First-principles data

Compound & Space group & Case & Functional & Remark & Electron effective mass [m_e] & lab value \\
\hline
Zn2SiS4 & I-42d & - & DFT (PBEsol) & - & 0.39 & - \\
InVO4 & I41/a & +3% shear strain between [100] and [001] & DFT (PBEsol) & - & 1.12 & - \\
Mg3Zn3Se4Te2 & P3m1 & - & DFT (r2SCAN) & - & 0.20 & - \\
orthorhombic Ta₃N₅ & - & +3% uniaxial strain parallel to [001] & DFT (r2SCAN) & - & 0.43 & - \\
ScZrTaO6 & P42nm & +2.25% shear strain between [001] and [110] & mBEEF & - & 1.64 & - \\
C₁₁H₁₇NO₃ & P1, triclinic & -1.5% uniaxial strain parallel to [001] & rVV10 & doubtful & 4.96 & - \\
Cd2ZnSSe2 & Cmc21 & +2.4% uniaxial strain along [100], other dimensions held & mBJ & - & 0.20 & - \\
C₆H₁₄O₅ & C2, monoclinic & - & mBEEF & - & 2.36 & - \\
Pb₄SnSTe₄ & I4mm, tetragonal & - & r²SCAN+rVV10 & doubtful: the gap is so narrow that the bands may be inverted & 0.27 & - \\
Rb₂SiH₅F & I4mm, tetragonal & - & SCAN & - & 0.57 & - \\
LiIBr₂ & P6₃/mmc, hexagonal & - & DFT (r2SCAN) & - & 0.38 & - \\
Cs2NiF4 & I4/mmm & - & HSEsol & - & 5.01 & - \\
LiBaYICl₅ & P1, triclinic & - & TASK & - & 2.39 & - \\
MgVO₃ & Cmcm, orthorhombic & - & DFT (r2SCAN) & - & 2.34 & - \\
AgF₂H & R3̄m, rhombohedral & +2% equibiaxial strain in (0001) & rSCAN & - & 0.56 & - \\
Sr2Al3GaSe8 & Pm & on the lattice of Ba2Al3GaSe8 & vdW-DF-C09 & - & 0.22 & - \\
Bi₂SbGaS₆ & R3m, rhombohedral & under an applied pressure of 1.5 GPa & r²SCAN+D4 & - & 0.28 & - \\
LiAlSe₂ & I4̄2d, tetragonal & - & DFT-LDA & - & 0.39 & - \\
Mg2Hg2SSe3 & R3m & - & EV93 & - & 0.10 & - \\
Ag₃AsSe₃ & R3c, rhombohedral & at the lattice parameters of Ag₃AsS₃ & DFT (r2SCAN) & - & 0.29 & - \\
NaBi2TaO6 & R3 & R3 order with 50% unlike pairs & DFT (PBEsol) & - & 1.24 & - \\
Zr₂TiS₃Se₃ & R3, rhombohedral & - & vdW-DF3-opt2 & doubtful: the gap is so narrow that the bands may be inverted & 0.60 & - \\
ZnGa₂SnO₆ & R3, rhombohedral & +2% uniaxial strain parallel to [112̄0] & DFT (PBEsol) & - & 0.20 & - \\
CdIn2S4 & R-3m & on the lattice of CdBi2S4 & rev-vdW-DF2 & - & 0.36 & unstrained CdIn2S4 (Fd-3m): electron mass = 0.18 m_e \\